Simulation summary

MnPd₃Ni₄ (I4/mmm) | PBEsol+DMFT | largest local d moment surviving at long times in the paramagnet: 3.808 Bohr magnetons | maximum short-time (τ = 0) d-shell moment: 3.920 Bohr magnetons
Y₂Mo₂O₇ pyrochlore, at 10 GPa | PBEsol+DMFT | largest local d moment surviving at long times in the paramagnet: 1.588 Bohr magnetons | maximum short-time (τ = 0) d-shell moment: 2.110 Bohr magnetons | quasiparticle mass enhancement factor m*/mb: 3.481